FTaV in Cm by DFT (PBEsol) => DOS within ~0.2 eV of EF 0.512 states/eV per atom, mean Fermi velocity ⟨vF⟩ 3.750 10⁵ m/s
Li2SrTa2O7 in I4/mmm, on the lattice of Li2CaTa2O7 by r2SCAN meta-GGA => average nearest-neighbour interatomic distance 2.028 Å, mean distance between the strontium site and the 12 closest atoms 2.751 Å
Be₂S₄SeZn₃ in R3m, ε_[11-20] = +2.4%, uniaxial by DFT (PBEsol) => computed Eg (direct) 2.603 eV
NbO₅Ta in P2₁/m, -0.8% (001) biaxial strain by DFT (PBE) => largest Nb–ligand distance in the first coordination shell 2.240 Å, strain along the (001) plane normal 0.682 %